Simulation summary

With HSE06, we obtain for V2SiO4 (Fd-3m) (temperature: 600) a relative weight of the four-phonon channel in the scattering of phonons that carry heat, from HSE06-based Boltzmann transport at 600 K of 15.2 % and a phonon MFP at 50% of cumulative κL at 600 K from the HSE06 Boltzmann transport equation of 35.0 nm.